Simulation summary

We ran PBEsol on K2TaVO6 [Fm-3m, No. 225] and found that its average volume per atom is 12 Å^3/atom.

We ran rev-vdW-DF2 on ordered Sn0.75Si0.75Ge0.5C [P3m1, No. 156] and found that its average volume per atom is 17 Å^3/atom.

When ordered Zr0.25Ti0.75O2 [C222, No. 21] is calculated with PBE, the computed minimum vertical band gap is 2.287 eV.

We ran MACE-MPA-0 (machine-learned potential) on Ir2PtRuSi4 [Pm, No. 6] and found that its incompressibility is 197 GPa.

When Mg3B2MnO8 [Pmc21, No. 26] is calculated with PBE+U, the enthalpy of formation is -2.8 eV/atom.

When LuPO4 [P6222, No. 180] (with the lattice vectors of CePO4) is calculated with PBE0, the computed minimum vertical band gap is 7.154 eV. In the lab, unstrained LuPO4 (I41/amd) shows a band gap of 8.27 eV (approximate).

We ran PET-MAD-S 1.6 (machine-learned potential) on Pt3Cu [Pmmm] and found that its lowest zone-center optical phonon frequency (negative if imaginary) is 74.72 cm^-1.

We ran SevenNet-0 (machine-learned potential) on ordered In0.2Ga0.6Al0.2N [Imm2, No. 44] and found that its incompressibility is 169 GPa.

We ran PBEsol on MgZn3S4 [P3m1] and found that its lowest zone-center optical phonon frequency (negative if imaginary) is 49.25 cm^-1, its mean electronic dielectric constant ε∞ is 5.499, its isotropically averaged refractive index n(λ → ∞) is 2.345 and its birefringence n∥ − n⊥ relative to the optic axis is -0.007.

We ran PET-OMat-S (machine-learned potential) on Ta2Zr3CN4 [Amm2, No. 38] and found that its lowest zone-center optical phonon frequency (negative if imaginary) is 69.27 cm^-1.

When CaF2 [Fm-3m, No. 225] is calculated with PET-MAD-S 1.6 (machine-learned potential), the enthalpy of formation is -4.3 eV/atom. Experimentally, it has a formation enthalpy of -1228 kJ/mol (298 K).

When ordered NiGe0.5Si0.5 [Pmn21, No. 31] is calculated with PBE, the distance from Ni to its farthest first-shell neighbor is 2.887 Å.